Relaxed structures from a DFT study of the reaction Te(C2H5)2(g) → TeC2H5* + C2H5* (dissociative adsorption; TeC2H5 goes to the Ga atom and C2H5 to the As atom) at two bonded surface atoms (bare Ga and bare As) on clean GaAs(110)

They can include metastable forms and reference structures, such as a clean host or a free molecule. Learned potentials proposed many of the starting structures, and made any amorphous part.

A slab (As30C4Ga30H22Te), relaxed in r2SCAN+rVV10 with the first 24 atoms held:
87
Lattice="11.9806 0 0 0 11.2954 0 0 0 27.5" pbc="T T F"
H 0 0.529 6.033
H 3.994 0.529 6.033
H 7.987 0.529 6.033
H 1.997 3.73 6
H 5.99 3.73 6
H 9.984 3.73 6
H 0 6.176 6.033
H 3.994 6.176 6.033
H 7.987 6.176 6.033
H 1.997 9.378 6
H 5.99 9.378 6
H 9.984 9.378 6
As 0 1.412 7.282
As 3.994 1.412 7.282
As 7.987 1.412 7.282
Ga 1.997 2.824 7.282
Ga 5.99 2.824 7.282
Ga 9.984 2.824 7.282
As 0 7.06 7.282
As 3.994 7.06 7.282
As 7.987 7.06 7.282
Ga 1.997 8.472 7.282
Ga 5.99 8.472 7.282
Ga 9.984 8.472 7.282
Ga 0 5.572 9.242
Ga 3.996 5.57 9.238
Ga 7.984 5.57 9.239
Ga 0 11.223 9.244
Ga 3.992 11.222 9.242
Ga 7.988 11.223 9.243
As 1.997 4.161 9.294
As 5.99 4.156 9.293
As 9.983 4.161 9.294
As 1.995 9.809 9.291
As 5.99 9.811 9.29
As 9.985 9.809 9.292
As 0 1.319 11.27
As 3.995 1.318 11.264
As 7.986 1.318 11.265
Ga 1.999 2.739 11.265
Ga 5.991 2.738 11.265
Ga 9.982 2.739 11.265
As 0 6.958 11.272
As 3.993 6.964 11.26
As 7.988 6.963 11.262
Ga 1.995 8.383 11.256
Ga 5.991 8.386 11.256
Ga 9.984 8.384 11.258
As 2.005 9.83 13.242
As 5.992 9.828 13.246
As 9.972 9.831 13.246
As 5.989 4.141 13.253
As 2.004 4.164 13.271
As 9.977 4.165 13.27
Ga 0 5.576 13.331
Ga 4.014 5.577 13.308
Ga 7.965 5.576 13.311
Ga 11.979 11.233 13.326
Ga 4.005 11.261 13.333
Ga 7.973 11.265 13.34
Ga 2.003 2.315 14.83
Ga 9.975 2.32 14.83
Ga 1.982 7.999 14.798
Ga 5.995 7.999 14.809
Ga 10 7.998 14.801
Ga 5.984 2.559 15.106
As 4.004 1.143 15.474
As 11.978 1.14 15.489
As 7.972 1.154 15.481
As 0.002 6.799 15.487
As 3.987 6.818 15.455
As 7.998 6.814 15.461
H 2.802 3.969 16.929
H 9.1 3.861 17.097
Te 5.952 4.295 17.302
C 2.985 3.984 18.008
H 4.344 2.287 18.087
H 7.45 2.223 18.152
C 8.858 3.884 18.164
H 2.942 5.029 18.318
C 4.313 3.342 18.358
C 7.496 3.275 18.436
H 2.168 3.443 18.492
H 8.907 4.927 18.479
H 9.634 3.324 18.691
H 4.555 3.453 19.415
H 7.199 3.382 19.48

A slab (As30C4Ga30H22Te), relaxed in r2SCAN+rVV10 with the first 24 atoms held:
87
Lattice="11.9806 0 0 0 11.2954 0 0 0 27.5" pbc="T T F"
H 0 0.529 6.033
H 3.994 0.529 6.033
H 7.987 0.529 6.033
H 1.997 3.73 6
H 5.99 3.73 6
H 9.984 3.73 6
H 0 6.176 6.033
H 3.994 6.176 6.033
H 7.987 6.176 6.033
H 1.997 9.378 6
H 5.99 9.378 6
H 9.984 9.378 6
As 0 1.412 7.282
As 3.994 1.412 7.282
As 7.987 1.412 7.282
Ga 1.997 2.824 7.282
Ga 5.99 2.824 7.282
Ga 9.984 2.824 7.282
As 0 7.06 7.282
As 3.994 7.06 7.282
As 7.987 7.06 7.282
Ga 1.997 8.472 7.282
Ga 5.99 8.472 7.282
Ga 9.984 8.472 7.282
Ga 0.001 5.572 9.242
Ga 3.996 5.57 9.239
Ga 7.983 5.57 9.239
Ga 0 11.223 9.244
Ga 3.991 11.223 9.246
Ga 7.987 11.222 9.241
As 1.997 4.16 9.294
As 5.989 4.156 9.293
As 9.983 4.162 9.294
As 1.995 9.809 9.293
As 5.989 9.811 9.29
As 9.985 9.809 9.29
As 3.992 1.319 11.271
As 7.983 1.317 11.261
As 11.978 1.318 11.27
Ga 1.996 2.739 11.265
Ga 5.988 2.738 11.266
Ga 9.979 2.738 11.264
As 0.005 6.958 11.27
As 3.994 6.96 11.265
As 7.987 6.968 11.26
Ga 2.001 8.386 11.262
Ga 5.986 8.387 11.255
Ga 9.99 8.38 11.252
As 5.981 9.832 13.245
As 9.976 9.821 13.238
As 5.991 4.14 13.255
As 2.001 4.169 13.266
As 9.973 4.163 13.272
Ga 4.012 5.577 13.319
Ga 7.962 5.578 13.304
Ga 11.975 5.577 13.329
As 2.009 9.835 13.25
Ga 0 11.231 13.325
Ga 7.978 11.249 13.322
Ga 4.004 11.279 13.355
Ga 2.018 2.335 14.839
Ga 9.989 2.304 14.821
Ga 1.976 8 14.803
Ga 5.959 8.006 14.807
Ga 9.988 7.997 14.802
Ga 6.033 2.548 15.1
As 7.969 6.828 15.45
As 0.016 1.141 15.485
As 7.996 1.118 15.463
As 4.023 1.177 15.502
As 3.969 6.809 15.473
As 11.97 6.799 15.486
H 8.828 4.122 16.901
Te 6.213 4.228 17.306
C 8.285 3.862 17.811
H 3.39 2.846 18.046
H 8.363 2.786 17.973
H 5.661 1.771 18.273
C 5.451 2.749 18.707
H 8.666 5.754 18.786
C 3.972 2.963 18.962
C 8.741 4.686 18.997
H 9.787 4.461 19.222
H 3.772 3.956 19.367
H 6.05 2.878 19.609
H 3.604 2.224 19.677
H 8.155 4.472 19.892

A slab (As30C4Ga30H22Te), relaxed in r2SCAN+rVV10 with the first 24 atoms held:
87
Lattice="11.9806 0 0 0 11.2954 0 0 0 27.5" pbc="T T F"
H 0 0.529 6.033
H 3.994 0.529 6.033
H 7.987 0.529 6.033
H 1.997 3.73 6
H 5.99 3.73 6
H 9.984 3.73 6
H 0 6.176 6.033
H 3.994 6.176 6.033
H 7.987 6.176 6.033
H 1.997 9.378 6
H 5.99 9.378 6
H 9.984 9.378 6
As 0 1.412 7.282
As 3.994 1.412 7.282
As 7.987 1.412 7.282
Ga 1.997 2.824 7.282
Ga 5.99 2.824 7.282
Ga 9.984 2.824 7.282
As 0 7.06 7.282
As 3.994 7.06 7.282
As 7.987 7.06 7.282
Ga 1.997 8.472 7.282
Ga 5.99 8.472 7.282
Ga 9.984 8.472 7.282
Ga 0.004 5.569 9.238
Ga 3.989 5.57 9.24
Ga 7.989 5.571 9.239
Ga -0.001 11.224 9.244
Ga 3.995 11.223 9.241
Ga 7.986 11.223 9.244
As 1.997 4.154 9.3
As 5.99 4.164 9.291
As 9.985 4.161 9.294
As 1.997 9.812 9.289
As 5.991 9.807 9.293
As 9.983 9.81 9.291
As 0 1.322 11.266
As 3.996 1.327 11.258
As 7.985 1.323 11.269
Ga 1.996 2.743 11.283
Ga 5.99 2.747 11.263
Ga 9.985 2.742 11.266
As 0 6.96 11.262
As 3.992 6.958 11.268
As 7.989 6.952 11.268
Ga 1.996 8.383 11.25
Ga 5.993 8.374 11.254
Ga 9.982 8.379 11.252
As 2 9.845 13.223
As 5.989 9.815 13.239
As 9.988 9.83 13.232
As 1.995 4.141 13.286
As 5.982 4.17 13.272
As 9.991 4.167 13.275
Ga 0.02 5.582 13.319
Ga 3.971 5.582 13.33
Ga 7.988 5.58 13.335
Ga 7.984 11.233 13.322
Ga 0.002 11.26 13.332
Ga 4.002 11.25 13.308
Ga 5.98 2.323 14.83
Ga 9.983 2.316 14.83
Ga 2.004 8.029 14.786
Ga 5.995 7.996 14.814
Ga 9.968 8.009 14.796
Ga 1.98 2.506 15.093
As 0.005 6.851 15.445
As 3.993 1.12 15.453
As 7.981 1.137 15.485
As 11.971 1.125 15.481
As 3.981 6.826 15.477
As 7.99 6.804 15.488
H 11.265 4.174 16.857
Te 2.507 3.761 17.506
H 1.877 1.172 17.921
C 11.412 4.061 17.934
H 0.808 5.733 18.049
H 11.361 2.999 18.178
H 10.58 4.566 18.432
C 0.74 4.69 18.357
H 4.305 1.272 18.606
C 2.239 1.917 18.629
C 3.512 1.48 19.326
H 1.437 2.148 19.332
H 0.913 4.627 19.432
H 3.329 0.561 19.888
H 3.872 2.237 20.024
